Calculated properties

Within r2SCAN+D3(BJ), HfPtSSe$_3$ (P3m1, no. 156) (external pressure of 3 GPa) is found to have a mean atomic volume of 21 Å³/atom.
Al$_3$As$_3$BiIn (Pm, no. 6) was studied in r2SCAN meta-GGA, where its average of the 4 shortest interatomic distances from the Bi site equals 2.701 Å.